{"compound": "CsZnBP2O8", "space_group": "#2", "method": "r2SCAN shifted to the HSE06 gap", "RI at 589 nm (31° from the c axis)": 1.57, "index of refraction at 22° to the a-axis for a wavelength of 589 nm": 1.58, "589 nm refractive index along an indicatrix axis inclined at 24° to b": 1.59}
{"compound": "CsTl2AcCl6", "space_group": "#146", "method": "r2SCAN+rVV10 shifted to the HSE06 gap", "no(589 nm)": 1.82, "refractive index along the c axis at 589 nm": 1.80}
{"compound": "PmTb3N4", "space_group": "#13", "method": "r2SCAN shifted to the HSE06 gap", "index of refraction at 29° to the a-axis for a wavelength of 589 nm": 2.81, "RI at 589 nm (49° from the c axis)": 2.82, "b-axis refractive index at 589 nm": 2.83}
{"compound": "C4H6O4", "space_group": "#14", "method": "r2SCAN+rVV10 shifted to the HSE06 gap", "index of refraction at 46° to the a-axis for a wavelength of 589 nm": 1.54, "RI at 589 nm (41° from the c axis)": 1.64, "b-axis refractive index at 589 nm": 1.66}